Calculated properties

formula	symmetry	system	theory	remark	highest phonon wavenumber at q = 0 (without LO–TO splitting) [cm^-1]
Cs$_4$Si$_3$Se$_3$	Fmm2, #42	-	PET-OMAD-S (machine-learned potential)	without LO-TO splitting	439
Ge$_3$Si	P3m1, #156	-	DFT (PBE)	without LO-TO splitting	381
HgZnTe$_2$	R3m, #160	-	DFT (PBE)	without LO-TO splitting	163
Sr$_2$ZrTiO$_6$	Fm-3m, #225	at the lattice parameters of Ba$_2$ZrTiO$_6$	DFT (PBEsol)	without LO-TO splitting	786
SnGeO$_4$	Cmmm, #65	-	DFT (PBEsol)	without LO-TO splitting	774
hexagonal vanadium diboride	-	-	DFT (PBE)	without LO-TO splitting	922
MgSnZn$_2$O$_4$	P-42m, #111	-	DFT (PBE)	without LO-TO splitting	452
Ag$_2$H	P-3m1, #164	-	DFT (LDA)	without LO-TO splitting	473
MoSeTe	-	sheet, in-plane uniaxial ε = +0.75%, ⊥ shortest lattice translation	Stillinger-Weber (force field)	without LO-TO splitting	379
B2 nickel monoaluminide	Pm-3m, #221	-	DFT (PBEsol)	without LO-TO splitting	303
InB$_2$N$_2$P	Cm, #8	-	rVV10	without LO-TO splitting	1146
Be3CS	P3m1	-	PET-MAD-S 1.6+D3(BJ) (machine-learned potential)	doubtful: it relaxed to a cell whose proportions differ from the given one's by over 8%; without LO-TO splitting	791
NiCdGe$_8$	C222, #21	-	PET-OMat-S (machine-learned potential)	without LO-TO splitting	208
SnSiGe$_2$	I-42d, #122	ε_[001] = +2%, uniaxial	GFN1-xTB (tight binding)	without LO-TO splitting	351
BiSbSe$_3$	-	sheet, under an in-plane biaxial strain of +4%	MACE-MPA-0 (machine-learned potential)	without LO-TO splitting	203
H2TiTeO6	R-3	-	MACE-MPA-0 (machine-learned potential)	without LO-TO splitting	1255